First-principles data

CaLa3Cu2 [Pmc21] by r2SCAN => ωp 2.47 eV, Fermi-surface rms average of vF 2.61 ×10⁵ m/s, bulk resistivity × electron mean free path 22.6 ×10⁻¹⁶ Ω m², lowest Drude plasma frequency 2.07 eV, maximum plasma energy ħω_p 2.72 eV, ρλ product along the best axis 18.8 ×10⁻¹⁶ Ω m²
rhombohedral Na6OsO6 [R-3, rhombohedral] by r2SCAN => Os 5d electron count per atom (filled states) 5.1, occupied Os 5d band center relative to the valence band maximum -5.08 eV, O 2p electron count per atom (filled states) 5.1, occupied O 2p band center relative to the valence band maximum -3.06 eV
Tl2SrPuCl8 [P-1] by r2SCAN+U => absolute local spin moment on Pu including SOC 3.68 μ_B, total ms (with SOC) 3.85 μB per formula unit
triclinic C15H12Au2Cl6N4 [P-1, triclinic] by r2SCAN+rVV10 => computed direct band gap 1.41 eV, computed Eg (with SOC) 1.46 eV
monoclinic C2H10Cl2N2 [P2_1/c, monoclinic] by HSE06 => computed direct band gap 7.04 eV, computed Eg (with SOC) 6.81 eV
cubic Pb2Ir2O7 [Fd-3m, cubic] by r2SCAN => VB1–VB2 splitting 0.00 eV
orthorhombic CuZn3Ga [Cmcm, orthorhombic] by r2SCAN => C_abs/V of a small sphere in water (400–700 nm) 6.9 μm²/μm³, C_abs/V of a small sphere in water (700–1350 nm) 3.1 μm²/μm³
monoclinic CsRbAg2HfSe4 [P2, monoclinic] by HSE06 => computed direct band gap 3.13 eV, computed Eg (with SOC) 2.66 eV, computed lowest direct bandgap including spin-orbit interaction 3.11 eV
triclinic C7H13FeNO9 [P-1, triclinic] by r2SCAN+U+rVV10 => bulk/shear modulus ratio 2.11, longitudinal wave velocity 4.67 km s⁻¹, transverse acoustic velocity 2.52 km s⁻¹, average sound velocity 2.81 km s⁻¹, Debye temperature (ΘD) 409 K, minimum lattice thermal conductivity 1.3 W/mK
tetragonal BeSnSb2 [I-42d, tetragonal] by r2SCAN+rVV10 => Sn 5s electron count per atom (filled states) 1.4, occupied Sn 5s band center relative to the valence band maximum -7.96 eV, Sn 5p electron count per atom (filled states) 2.5, Sb 5s electron count per atom (filled states) 1.4, occupied Sb 5s band center relative to the valence band maximum -9.73 eV, Sb 5p electron count per atom (filled states) 3.3
monoclinic Y2IrCu2 [C2/c, monoclinic] by r2SCAN => Y 4d PDOS at EF (states/eV/Y atom) 0.64, Ir 5d PDOS at EF (states/eV/Ir atom) 0.26, Cu 3d PDOS at EF (states/eV/Cu atom) 0.063
monoclinic BaBSe3 [P2_1/c, monoclinic] by r2SCAN+rVV10 shifted to the HSE06 gap => computed absorption onset relative to the band gap 0.12 eV, lowest photon energy with direct absorption coefficient α_dir ≥ 10 μm⁻¹ 2.28 eV, α at 589 nm (direct transitions only) 0.00 per μm, maximum theoretical PV efficiency for a 0.5-micrometer-thick absorber (direct absorption only) 17.0 %